formula	case	method	remark	result
non-crystalline Al2O3 with 7.2 surface OH groups per square nanometer	reaction Ru(tmm)(CO)3 → Ru(tmm)(CO)2* + CO (Ru(tmm)(CO)3 = tricarbonyl(trimethylenemethane)ruthenium) at a full inhibitor layer of bis(dimethylamino)dimethylsilane (bound by SiMe2(NMe2)2 + H* → SiC4H12N* + C2H7N; 1.8 per nm²), less one molecule per cell,, 1.11 nm² periodic slab, gas held at 10 Pa	transition-state theory on r²SCAN+rVV10	not checked against measurements; an unconfirmed saddle; one patch of a glass that a learned potential made; the slab has a lower form; with estimated vibrations	log₁₀ of the net reaction rate per surface site (s⁻¹) at 150 °C, side reactions ignored -11.0; log₁₀ of the net reaction rate per surface site (s⁻¹) at 250 °C, side reactions ignored -9.0; log₁₀ of the net reaction rate per surface site (s⁻¹) at 350 °C, side reactions ignored -7.6
amorphous SiO2 with 4.1 OH per nm²	reaction C3H9Si* + H2 → C3H10Si + H* at a full inhibitor layer of (diethylamino)trimethylsilane (bound by SiMe3(NEt2) + H* → SiC3H9* + C4H11N; 2.8 per nm²), 1.45 nm² cell, gas at 10 Pa	transition-state theory on HSE06-D3(BJ)//r²SCAN+rVV10	r2SCAN+rVV10 missed its lab check on layers' densities and losses; one patch of a glass that a learned potential made; the loss may only thin the layer; the slab has a lower form	log₁₀ of the net reaction rate per surface site (s⁻¹) at 150 °C, side reactions ignored -26.7; log₁₀ of the net reaction rate per surface site (s⁻¹) at 250 °C, side reactions ignored -21.0; log₁₀ of the net reaction rate per surface site (s⁻¹) at 350 °C, side reactions ignored -17.2; log₁₀ of the net reaction rate per surface site (s⁻¹) at 450 °C, side reactions ignored -14.4
clean (0001) facet of Ru	reaction [C2H3O2]* + Ru(EtCp)2 → EtCp* + [C2H3O2]Ru(EtCp)* (Ru(EtCp)2 = bis(ethylcyclopentadienyl)ruthenium) at a full inhibitor layer of acetic acid (bound by AcOH → C2H3O2* + ½ H2; 7.6 per nm²), 1.57 nm² periodic slab, gas held at 10 Pa	transition-state theory on rev-vdW-DF2//r²SCAN+rVV10	not checked against measurements; from a constrained structure, not a true saddle; its electronic state is in doubt; the final products' energy is unknown; with estimated vibrations	log₁₀ of the net reaction rate per surface site (s⁻¹) at 150 °C, side reactions ignored -94.3; log₁₀ of the net reaction rate per surface site (s⁻¹) at 250 °C, side reactions ignored -76.6; log₁₀ of the net reaction rate per surface site (s⁻¹) at 350 °C, side reactions ignored -64.5
amorphous Si3N4 with 4.3 NH2 and 4.3 NH per nm²	reaction N-H* + Hf(OiPr)4 → N-Hf(OiPr)3* + iPrOH (Hf(OiPr)4 = tetraisopropoxohafnium), 2.33 nm² cell, gas at 10 Pa	transition-state theory on r²SCAN+rVV10	this method missed its lab check on sticking probabilities; its edge-sharing tetrahedra may be unusually reactive; one patch of a glass that a learned potential made; the slab has a lower form	log₁₀ of the net reaction rate per surface site (s⁻¹) at 150 °C, side reactions ignored 3.1; log₁₀ of the net reaction rate per surface site (s⁻¹) at 250 °C, side reactions ignored 4.0; log₁₀ of the net reaction rate per surface site (s⁻¹) at 350 °C, side reactions ignored 3.5; log₁₀ of the net reaction rate per surface site (s⁻¹) at 450 °C, side reactions ignored 2.3
Co(0001), with a full layer of H in fcc hollows	reaction aniline → C6H6N* + H* (by C-H scission), 0.84 nm² cell, gas at 10 Pa	transition-state theory on r²SCAN+rVV10	this method missed its lab check on sticking probabilities; assumes that the H is carried off; with estimated vibrations	log₁₀ of the net reaction rate per surface site (s⁻¹) at 150 °C, side reactions ignored -18.6; log₁₀ of the net reaction rate per surface site (s⁻¹) at 250 °C, side reactions ignored -15.2; log₁₀ of the net reaction rate per surface site (s⁻¹) at 350 °C, side reactions ignored -12.9; log₁₀ of the net reaction rate per surface site (s⁻¹) at 450 °C, side reactions ignored -11.2
clean (110) facet of W	reaction [C6H13S]* + Hf(NMe2)4 → NMe2* + [C6H13S]Hf(NMe2)3 (Hf(NMe2)4 = tetrakis(dimethylamido)hafnium) at a full inhibitor layer of hexanethiol (bound by HexSH → C6H13S* + ½ H2; 6.1 per nm²), 1.48 nm² periodic slab, gas held at 10 Pa	transition-state theory on optB88-vdW//r²SCAN+rVV10	not checked against measurements; from a constrained structure, not a true saddle; the final products' energy is unknown; with estimated vibrations	log₁₀ of the net reaction rate per surface site (s⁻¹) at 150 °C, side reactions ignored -141.1; log₁₀ of the net reaction rate per surface site (s⁻¹) at 250 °C, side reactions ignored -115.4; log₁₀ of the net reaction rate per surface site (s⁻¹) at 350 °C, side reactions ignored -98.0
non-crystalline HfO2 with 6.7 surface OH groups per square nanometer	reaction MoO2Cl2 → MoO2Cl* + Cl* at a full inhibitor layer of butylphosphonic acid (bound by BuPO3H2 + OH* → PC4H10O3* + H2O; 3.3 per nm²), 1.19 nm² periodic slab, gas held at 10 Pa	transition-state theory on ωB97M-V//r²SCAN+rVV10	not checked against measurements; an unconfirmed saddle; one patch of a glass that a learned potential made; the product can fall back, so it assumes a further step that takes 1 s; with estimated vibrations	log₁₀ of the net reaction rate per surface site (s⁻¹) at 250 °C, side reactions ignored -4.6; log₁₀ of the net reaction rate per surface site (s⁻¹) at 400 °C, side reactions ignored -6.7; log₁₀ of the net reaction rate per surface site (s⁻¹) at 550 °C, side reactions ignored -7.9